compound, space group, theory, result
orthorhombic Ti2IBr3, "Pmn2_1, No. 31", r2SCAN+U+rVV10, first-neighbor distance r(Ti–Br) 2.72 Å; first-neighbor distance r(Ti–I) 2.90 Å
LaY2Au3, P4/mmm, r²SCAN, first-neighbor distance r(Y–Au) 3.05 Å; first-neighbor distance r(La–Au) 3.31 Å
Cu2MnTe4, Imma, r²SCAN, first-neighbor distance r(Cu–Te) 2.53 Å; first-neighbor distance r(Mn–Te) 2.72 Å
orthorhombic PtRh5Mn6, "Cmmm, No. 65", r²SCAN, first-neighbor distance r(Mn–Rh) 2.62 Å; first-neighbor distance r(Mn–Pt) 2.65 Å